r2SCAN predicts that La3Pd4Ga2 (C2/m) has an average Bader charge of La of 1.43 e, an average Bader charge of Pd of -1.00 e and an average Bader charge of Ga of -0.15 e.
HSE06 gives Ba2ZnBiAs (Cmc21) a calculated smallest direct band-gap energy Eg,dir of 0.14 eV and a calculated electronic band gap Eg with SOC included of 0.00 eV.
r2SCAN predicts that petedunnite (CaZnSi2O6) (C2/c) has a CBM effective mass of 0.43 m_0.
r2SCAN predicts that Bi2(SO4)3 (C2/c) has an electron occupation of the 2p subshell per oxygen atom of 4.9 and an occupied O 2p band center relative to the valence band maximum of -2.89 eV.
r2SCAN predicts that SrSc2In3 (P4/mmm) has a formation enthalpy of -0.51 eV atom⁻¹.
r2SCAN gives TiRhZn2 (P21/m) an average atomic basin volume of titanium from Bader analysis of 9.9 Å3, an average atomic basin volume of rhodium from Bader analysis of 19.6 Å3 and an average atomic basin volume of zinc from Bader analysis of 13.8 Å3.
r2SCAN+rVV10 gives C16H4F8S4 (P21/c) an average atomic basin volume of carbon from Bader analysis of 9.3 Å3, an average atomic basin volume of hydrogen from Bader analysis of 6.1 Å3, an average atomic basin volume of sulfur from Bader analysis of 24.3 Å3 and an average atomic basin volume of fluorine from Bader analysis of 14.7 Å3.
r2SCAN predicts that BaSnBr6 (C2/m) has an Eg (r2SCAN, no SOC) of 1.18 eV.
r2SCAN with spin–orbit coupling gives MgZrIrAl (F-43m) a r2SCAN-calculated gap including spin-orbit effects of 1.15 eV.
r2SCAN gives Ba6PdPtIn (P312) a formation enthalpy of -0.48 eV atom⁻¹.
r2SCAN+rVV10 gives MnScInTe3 (P21/m) a formation enthalpy of -0.83 eV atom⁻¹.
r2SCAN predicts that Ti4GaC2Se (P-6m2) has an average interband ε₂ between 800 and 2500 nm of 35.
r2SCAN+rVV10 predicts that Y10Bi3Sb3 (P-62m) has a formation enthalpy of -1.00 eV atom⁻¹.
r2SCAN predicts that HfFeIr4Zn2 (P4/mmm) has a modulus of the Fe atomic spin moment with SO coupling of 3.40 Bohr magnetons, a modulus of the Ir atomic spin moment with SO coupling of 0.26 Bohr magnetons and a total spin moment M_spin with spin–orbit coupling (SOC) of 4.27 μB per formula unit.
r2SCAN predicts that CaPd5Sn (P4/mmm) has a Ca 3d partial density of states at the Fermi level per eV per Ca atom of 0.25, a Pd 4d partial density of states at the Fermi level per eV per Pd atom of 0.13, a Sn 5s partial density of states at the Fermi level per eV per Sn atom of 0.095 and a Sn 5p partial density of states at the Fermi level per eV per Sn atom of 0.37.
r2SCAN+U predicts that Ca2YMoO6 (C2/m) has a main component Vzz of the EFG tensor at Ca of -1.78 ×10²¹ V/m², a η of the EFG at Ca of 0.58, a Ca NQCC (absolute value) of 1.75 MHz, a highest Ca NQR frequency of 0.363 MHz, a main component Vzz of the EFG tensor at Y of 7.18 ×10²¹ V/m² and a η of the EFG at Y of 0.69.